Simulation summary

Calculations on the reaction O-AlMe(OiPr)* + NH3 → O-AlMe(NH2)* + iPrOH (co-reactant's ligand exchange; following O-H* + AlMe2(OiPr) → O-AlMe(OiPr)* + CH4; the grafted Al is bonded to one O and one OH of the surface) on α-cristobalite SiO2(101) with 4.9 single silanols per nm² (1.63 nm² cell) with HSE06-D3(BJ)//r2SCAN+rVV10 with a ωB97M-V cluster correction (remark: r2SCAN+rVV10 missed its lab check on barriers) yield an energy barrier relative to the adsorbed reactants of 0.72 eV, a barrier height measured from the separated reactants of -0.08 eV and an Ea,rev (from adsorbed products) of 0.09 eV. Calculations on an O atom (of a hydroxyl; neighbours Ga at 2.04 Å (which has 5 O), In at 2.22 Å (6 O), In at 2.41 Å (6 O); H at 0.972 Å; 0.97 Å from the defect) at interstitial H (charge +1; as a hydroxyl; nearest metals Ga at 2.5 Å, In at 2.6 Å, In at 2.8 Å, In at 3.1 Å and In at 3.3 Å) in amorphous 3:2:1 indium-gallium-zinc oxide with HSE06 ΔSCF on r2SCAN geometries (remark: a learned potential made the glass; without the cell's charged background, about 0.2 eV higher per unit of positive charge) yield an O 1s binding energy relative to the average for oxygen in the defect-free film of 1.83 eV. Calculations on a freestanding ZrO2 membrane with (101) faces and 6 cation layers, derived from the tetragonal P42/nmc polymorph (indexed on a 3.6 × 3.6 × 5.2 Å cell, with 2 H2O taken up on each face, doped with 2 Al for Zr and 1 O vacancy per 45 Å² cell, dopants in the second cation layer) with one-shot HSE06 on r2SCAN+rVV10 orbitals and geometries (remark: not checked against measurements; includes a lasting rearrangement of the host) yield a dopant solution energy with corundum Al2O3 and monoclinic ZrO2 as reservoirs of 0.793 eV per Al. With LAK on r2SCAN geometries, we obtain for an O atom (neighbours Zn at 1.85 Å (which has 3 O), Zn at 1.92 Å (4 O), In at 2.09 Å (5 O); 2.56 Å from the defect) at an O vacancy with one H 3.0 Å away (charge 0; as H on metal; the missing O was bonded to 2 In and 2 Zn; the metals nearest to the vacant site are In at 1.8 Å, Zn at 2.1 Å, Zn at 2.1 Å, Zn at 2.5 Å and Zn at 3.4 Å) in amorphous 2:1:3 indium-gallium-zinc oxide (remark: a learned potential made the glass; the structure isn't a minimum in HSE06; this form is never the stable one in HSE06) a spin-up minus spin-down s-electron count in the atomic PAW sphere of 0.005 electrons and a p component of the local spin magnetization in the PAW sphere of 0.042 electrons. With HSE06 hybrid DFT, we obtain for Si_{Hf}–Ti_{Hf} in ferroelectric orthorhombic hafnium oxide (charge +1, spin 1/2, about C1 symmetry) (remark: a lower, rearranged state exists; the electron may be partly the host's own) a total net spin on hafnium atoms of -0.01 electrons, a total net spin on oxygen atoms of 1.03 electrons, a total net spin on silicon atoms of -0.01 electrons and a total net spin on titanium atoms of 0.00 electrons. Calculations on Cl at a vacancy trap on the Ti sublattice of TiAlN2 in I41/amd (Cl next to 6 N and 3 Ti and 1 Al, one Al atom moved from its own site to a site of Ti, including the vacancy's formation, Cl taken from HCl with release of H2, removed Ti referred to the pure element) with r2SCAN+rVV10 on rescaled r2SCAN geometries (remark: not checked against measurements) yield a solution energy without ZPE correction of 8.90 eV and a dissolution energy with r2SCAN zero-point correction of 8.92 eV. Calculations on Mo on Si's site in Pd2Si in P-62m (the lowest of the inequivalent sites) with optB86b-vdW on r2SCAN geometries (remark: not checked against measurements) yield a dissolution energy of Mo with elemental bulk Mo and Si as reference states of 3.41 eV. Calculations on a W atom (in F5W; bonded to 5 F, and to Pt of the surface) of the adsorbed product of the step WF6 → WF5* + F* on clean Pt(111) surface (coverage 0.94 per nm²) with PBEsol ΔSCF on r2SCAN+rVV10 geometries (remark: not checked against measurements; the program warned about the relaxation's electronic state; the product may have lower forms; less sure for a transition metal in a compound) yield a work-function-corrected W 4f7/2 binding energy shift vs. W with 6 bonded F neighbours in WF6 vapour (Φ of the adsorbate-free surface added) of -4.97 eV. With r2SCAN meta-GGA, we obtain for an O atom (bonded to 4 In; to 3 In without the defect; 2.80 Å from the defect) at an O vacancy with one H 2.8 Å away (charge -1; as H on metal; the missing O was bonded to 3 In; the metals nearest to the vacant site are In at 1.4 Å, Zn at 2.0 Å, Zn at 2.4 Å, In at 2.5 Å and Zn at 3.2 Å) in amorphous In-Zn oxide (In:Zn = 2:1) (remark: such values missed their lab check; a learned potential made the glass; the structure isn't a minimum in HSE06; it may ionize in a larger cell; metals trap two of the electrons, and in HSE06 such forms are almost never as stable as charge +1) an oxygen-17 quadrupolar coupling C_Q of 3.16 MHz and an EFG asymmetry parameter η of 0.42. Calculations on Zn-site-doped ZnO (P63mc, [Re]/([Re]+[Zn]) = 2.78%, N_Re = 1.2×10²¹ cm⁻³) (periodic array of neutral dopants, at the undoped r2SCAN lattice, site symmetry 1, no spin-orbit coupling) with r2SCAN meta-GGA (remark: not checked against measurements; another form is close in energy, and other methods may prefer it) yield a doped-to-undoped conduction band velocity ratio at the filling level for one electron per dopant, corrected for supercell band folding of 0.84, a conduction-band spectral weight after unfolding, at the energy one electron per impurity atom would reach of 78 %, a relative Re weight in conduction-band states at the one-electron-per-dopant filling level of 12 % and a percentage contribution of the replaced atom to the undoped conduction band, at the level it would fill to if each dopant gave one electron of 1.2 %. Calculations on the point defect H_{O} in tungsten trioxide in P21/c (on the 4e site with 2 W neighbours at a mean 1.91 Å) with HSE06 hybrid DFT (remark: a lower state may be missing; a less sure level; the host's gap is unsure; this method missed its lab check) yield a (+/0) CTL below the CBM of 0.33 eV. With r2SCAN+rVV10, we obtain for the reaction Si-Si + HCl → Si-Cl + H-Si of one molecule with one Si-Si bond in amorphous SiOₓ with x = 1.75 (modelled as Si40O70) (at one 2.3 Å bond picked for a low product, with the attacked Si bonded to 3 O and 1 Si, and the leaving Si to 3 O and 1 Si at angles of 110°, 110° and 111° to the bond) (remark: this method missed its lab check on reaction energies; the glass is a bond-switching model) a Gibbs energy of reaction ΔrG (25 °C, all partial pressures 1 bar) of -0.40 eV, a Gibbs energy of reaction ΔrG (400 °C, all partial pressures 1 bar) of 0.21 eV and a Gibbs energy of reaction ΔrG (900 °C, all partial pressures 1 bar) of 0.99 eV. Calculations on an O vacancy near the interface between amorphous HfO2 and monolayer WSe2, HfO2 on top (2.5 Å into the amorphous HfO2 from interface 1, at a site bonded to 3 Hf) with TASK (remark: one site in one model; one charge is only metastable; the same calculation in HSE06 missed its lab check) yield an E(+1/0) − Ev, 1L-WSe2 of 1.71 eV. With HSE06 hybrid DFT, we obtain for the point defect Os_{Zr} in monoclinic zirconia in P21/c (charge 0, spin 1, about C1 symmetry, nucleus: O with 3 Zr at 2.07 to 2.15 Å, 2.81 Å from the atom with the most spin) an integrated p spin density inside the atomic PAW sphere of 0.018 electrons. With ωB97M-V//ωB97X-D3(BJ), we obtain for gaseous MnCp(CO)(NH3) (name: ammine(carbonyl)(cyclopentadienyl)manganese) (remark: the singlet is spin-contaminated, so the true gap is probably about twice this; a ground state's spin is unsure) a triplet-to-singlet electronic energy change of 0.35 eV. With r2SCAN with semicore states, we obtain for an O atom (bonded to 3 Ga at 1.90 to 1.94 Å) in amorphous 2:3:1 indium-gallium-zinc oxide (defect-free, quenched sample 8) (remark: such values missed their lab check; a learned potential made the glass) an oxygen-17 quadrupolar coupling C_Q of 4.84 MHz.